First-principles data

gas-phase reaction SiCl3CH2CHCH2 → SiCl3CHCHCH2 + H
functional: a collision-limit estimate on ωB97M(2)//PBE0-D3(BJ) with Lindemann falloff
remark: not checked against measurements
log10 of an upper bound on the rate constant in s⁻¹ at 300 °C, in 100 Pa of N2: -16.3

wurtzite ZnO (space group P63mc), Cu on Zn's site next to a vacancy of Zn, charge -2, spin 1/2, about Cs symmetry, nucleus: O with 4 Zn at 1.96 to 1.99 Å, 4.87 Å from the atom with the most spin, mean of 2 alike
functional: r2SCAN on HSE06 geometries
remark: in a test radical the isotropic part was over 25% off the all-electron value
a_iso(¹⁷O): -1.50 MHz
A_dip(¹⁷O) (A∥ = A_iso + 2A_dip): -0.63 MHz

gas-phase reaction Bi(OMe)3 → BiH(OMe)2 + HCHO
functional: ωB97M(2)//PBE0-D3(BJ)
remark: not checked against measurements
ΔH_rxn at 298 K: 129.9 kJ/mol

quartz (silica) (space group #154), H at an interstitial site adjacent to substitutional F on the O site, lowest formation energy configuration for each q
functional: r²SCAN
remark: the pair may not be bound; not checked against measurements
lowest eigenvalue of the elastic dipole tensor in charge state -2, with the Fermi level at the VBM (positive for lattice expansion): 1.4 eV
middle eigenvalue of the elastic dipole tensor, charge state -2, EF at the valence band maximum (positive for lattice expansion): 5.0 eV
largest elastic dipole eigenvalue at charge -2, Fermi energy at the valence-band maximum (positive if the lattice expands): 5.8 eV

gas-phase dissociative electron attachment e⁻ + SbEt2 → SbEt⁻ + C2H5
functional: B2GP-PLYP-D3(BJ)//ωB97X-D3(BJ)
remark: not checked against measurements
thermochemical reaction threshold ΔE(0 K): 1.08 eV

TaN (space group P-6m2), C trapped at a vacancy of N, C next to 6 Ta
functional: PBEsol on rescaled r2SCAN geometries
remark: not checked against measurements
binding energy Eb between the vacancy and the C interstitial (zero-point vibrations omitted, positive if binding is favourable): 9.12 eV
energy released when the vacancy captures an interstitial C atom (positive if exothermic, with r²SCAN zero-point correction): 9.14 eV

fluorinated monoclinic HfO2(-111) surface at a F coverage of 18.3 nm⁻², reaction Hf(CH3COO)2* + 2 F* → Hf vacancy + HfF2(CH3COO)2(g) at a top Hf atom (originally bonded to already come out onto the surface, 6.3 Å from its site, and has 6 F), after surface restructuring, in a cell of 1.31 nm²
functional: HSE06-D3(BJ)//r2SCAN+rVV10
remark: not checked against measurements; crowded by its periodic images; the surface has many rebuilt forms, and lower ones may exist; the surface is metastable, as it has a lower form
energy change on desorption of the etch product: 3.62 eV

amorphous-phase InGaZnO4, In atom (bonded to 6 O; 3.22 Å from the defect) at interstitial H (charge -1; as a hydroxyl; nearest metals Ga at 2.4 Å, Ga at 2.4 Å, Zn at 2.6 Å, Zn at 3.1 Å and Zn at 3.1 Å)
functional: r²SCAN
remark: such values missed their lab check, which had only other elements; a learned potential made the glass; metals trap two of the electrons, and in HSE06 such forms are almost never as stable as charge +1; includes a lasting rearrangement of the glass; the sign means little, as η is near 1
QCC C_Q for In-115: 162 MHz
asymmetry parameter of the nuclear quadrupole interaction: 0.92